Simulation summary

compound & system & theory & remark & result \\
\hline
amorphous InGaZnO4 (cooled at 3 K/ps) & nearest metal to an H on metal at an O vacancy holding one H (charge +1) & LAK ΔSCF on r2SCAN geometries & not checked against measurements; a learned potential made the glass; some sites include a lasting rearrangement of the glass & intersite spread in the chemical shift of the In 3d photoelectron binding energy (1σ, restricted to the 5 sites where that atom is In) 0.43 eV; intersite spread in the chemical shift of the Zn 2p photoelectron binding energy (1σ, restricted to the 7 sites where that atom is Zn) 0.32 eV \\
the gas-phase dissociation AsMe2(NCO) → AsMe(NCO) + CH3 & - & PBE0-D3(BJ)//ωB97X-D3(BJ) & not checked against measurements & bond dissociation energy D_0 2.65 eV \\